Simulation summary

We ran r²SCAN on CaRhB4 (space group Cmmm) and found that its formation enthalpy is -0.47 eV/atom.
When strontium gold oxide (SrAuO2) (space group C2/m) is calculated with r²SCAN, the formation enthalpy is -1.69 eV/atom.